First-principles data

With r2SCAN meta-GGA, we obtain for cubic Mn2CoPd [Fm-3m, no. 225] a V/N of 13 Å³ per atom.